{"compound": "gallium phosphide GaP", "system": "cadmium dopant on a gallium site next to a vacant phosphorus site (CdGa–VP), most stable configuration of each charge state", "method": "HSE06", "remark": "it may have changed its form; not checked against measurements", "Ev-referenced 0/-1 charge-state transition energy at +2% biaxial strain in the (001) plane, most favourable orientation [eV]": 1.412}